Simulation summary

aqueous cleavage of the Ge-Ge bond of GeH3-GeH3 (a cluster model of germanium) by HF, 3 further explicit waters, etchant at 1 mol/L, direct path with no adduct by ωB97M-V/SMD//B3LYP-D4 (remark: this method missed its lab check) -> electronic energy of the pre-reaction complex with respect to the separated reactants -18.6 kJ mol⁻¹, electronic energy of the transition state relative to the separated reactants (Ge-F forms, Ge-Ge breaks and 4 H transfers) 123.8 kJ/mol
a-InGaZnO4 (6.9 OH/nm²), reaction O-H* + Hf(NMe2)4 → O-Hf(NMe2)3* + HNMe2 (Hf(NMe2)4 = tetrakis(dimethylamido)hafnium) at a full inhibitor layer of aniline (bound by aniline + OH* → C6H6N* + H2O; 4.3 per nm²), 1.16 nm² cell, gas at 10 Pa by transition-state theory on HSE06-D3(BJ)//r²SCAN+rVV10 (remark: not checked against measurements; a higher saddle may lie on the way; its electronic state is in doubt; may be too low, as electrons probably enter the slab's coarsely sampled conduction band; one patch of a glass that a learned potential made; the slab has a lower form; with estimated vibrations) -> log10 of the site-normalised net rate (s⁻¹) at 150 °C, parallel reactions not considered -47.1, log10 of the site-normalised net rate (s⁻¹) at 250 °C, parallel reactions not considered -39.2, log10 of the site-normalised net rate (s⁻¹) at 350 °C, parallel reactions not considered -33.8